Simulation summary

Formula; System; Theory; Remark; Result
O-precovered Ru(0001) (0.25 ML, hcp sites, 2×2); I atom (bonded to Hf, and to Ru of the surface) of intact adsorbed HfI4, adsorbate coverage of 0.99 per nm²; RPBE ΔSCF on r²SCAN+rVV10 geometries; "not checked against measurements; partly dissociated, with a bond stretched by over 18%; a bond of the surface opens"; core-level I 3d5/2 binding-energy shift (relative to I bonded to Hf in gaseous HfI4, after adding the adsorbate-free surface's work function) -1.63 eV
pristine α-Al₂O₃(0001); I atom (bonded to Si) of intact adsorbed SiH2I2, adsorbate coverage of 0.73 per nm²; r²SCAN ΔSCF on r²SCAN+rVV10 geometries; "not checked against measurements; at best metastable, as a reacted form is lower"; "core-level I 3d5/2 binding-energy shift (relative to I bonded to Si in gaseous SiH2I2) -1.36 eV; initial-state part of the I 3d5/2 shift (relative to I bonded to Si in gaseous SiH2I2) -0.33 eV; final-state (screening) part of the I 3d5/2 shift (relative to I bonded to Si in gaseous SiH2I2) -1.03 eV"
clean Si(100)-p(2×2) with buckled dimers; "I atom (bonded to Hf; one of 2 alike) of intact adsorbed HfI4, adsorbate coverage of 0.85 per nm²"; PBEsol ΔSCF on r²SCAN+rVV10 geometries; not checked against measurements; core-level I 3d5/2 binding-energy shift (relative to I bonded to Hf in gaseous HfI4) -2.25 eV
pristine Cu(111); I atom (bonded to 4 F, and to Cu of the surface) of intact adsorbed IF5, adsorbate coverage of 1.14 per nm²; PBEsol ΔSCF on r²SCAN+rVV10 geometries; "not checked against measurements; partly dissociated, with a bond stretched by over 18%"; core-level I 3d5/2 binding-energy shift (relative to I bonded to 5 F in gaseous IF5, after adding the adsorbate-free surface's work function) -5.75 eV
clean amorphous InGaZnO₄ surface; I atom (bonded to 3 Zn of the surface) of reacted SiH2I2 (split into H2ISi (on O) and I (on Zn)), adsorbate coverage of 0.86 per nm²; r²SCAN ΔSCF on r²SCAN+rVV10 geometries; "not checked against measurements; one small patch, and a learned potential made the glass; other products may be lower"; "core-level I 3d5/2 binding-energy shift (relative to I bonded to Si in gaseous SiH2I2) -0.06 eV; initial-state part of the I 3d5/2 shift (relative to I bonded to Si in gaseous SiH2I2) 1.41 eV; final-state (screening) part of the I 3d5/2 shift (relative to I bonded to Si in gaseous SiH2I2) -1.47 eV"
a-Si₃N₄ with 4.3 NH₂ sites and 4.3 NH sites per nm² of surface; "I atom (in a molecule with no bond to the surface; accepting an H bond from N) of intact adsorbed SiH2I2, adsorbate coverage of 0.86 per nm²"; PBEsol ΔSCF on r²SCAN+rVV10 geometries; "not checked against measurements; one small patch, and a learned potential made the glass; the surface is metastable, as it has a lower form; partly dissociated, with a bond stretched by over 18%"; core-level I 3d5/2 binding-energy shift (relative to I bonded to Si in gaseous SiH2I2) -4.38 eV